Calculated properties

| Crystal | Symmetry | System | Method | Remark | Result |
|---|---|---|---|---|---|
| pristine Ti(0001) | - | N atom (in H3N2; bonded to 2 H and N, and to Ti of the surface) of the adsorbed product of the step N2H4 → NHNH2* + H* (N2H4 dissociates at a bond to H), areal coverage of 0.84 per square nanometer | r²SCAN ΔSCF on r²SCAN+rVV10 geometries | not checked against measurements; the product may have lower forms | work-function-corrected N 1s BE shift (adsorbate-free surface Φ added) relative to N bonded to 2 H and N in gas-phase N2H4 -0.86 eV; initial-state contribution to the N 1s core-level shift relative to N bonded to 2 H and N in gas-phase N2H4 (work function of the adsorbate-free surface added) 2.85 eV; screening contribution to the N 1s binding energy shift with respect to N bound to 2 H and N in gaseous N2H4 (adsorbate-free surface work function added) -3.71 eV |
| Si–Si bond scission in SiH2(OH)-SiH3 (Si cluster model) by aqueous F⁻ in the presence of NH4⁺ | - | 3 extra explicit H2O, [preassociated etchant] = 1 M, associative mechanism | DLPNO-CCSD(T)/CBS//B3LYP-D4 plus ωB97M-V/SMD solvation | this method missed its lab check | G_rel of the reactant complex (RC) at 25 °C, with the infinitely separated reactants set to zero 22.3 kJ/mol; ΔG‡(TS1) vs. separated reactants (Si–F formation, 25 °C) 48.0 kJ/mol; G_rel of the 1st intermediate (adduct, T = 25 °C, referenced to separated reactants) 38.9 kJ/mol; Gibbs free energy ΔG at 25 °C of the second transition state, in which the Si–Si bond breaks, referenced to infinitely separated reactants 64.8 kJ/mol; G(INT2) − G(separated reactants) at 25 °C (bond broken, new group on the center) 48.0 kJ/mol; Gibbs energy ΔG of the post-reactive complex relative to the reactants at infinite separation (25 °C) -81.3 kJ/mol |
| luzonite Ga3AlAs4 | P-43m | B on As's site, an ordered alloy | DD-RSH-CAM | may be too deep | transition level ε(-1/-2) measured from the VBM 0.54 eV; transition level ε(-1/-2) measured down from the CBM 1.36 eV |
| polar orthorhombic HfO2 | Pca21 | N-on-O substitution adjacent to a Sc-on-Hf substitution, charge +1, spin 1/2, on the O site with 3 Hf at a mean 2.10 Å, about C1 symmetry, nucleus: Hf with 7 O at 2.09 to 2.29 Å, 3.08 Å from the atom with the most spin | PBEsol on HSE06 geometries | the electron may be partly the host's own | ∫(ρ↑ − ρ↓) dV over the atom's Voronoi cell 0.011 electrons |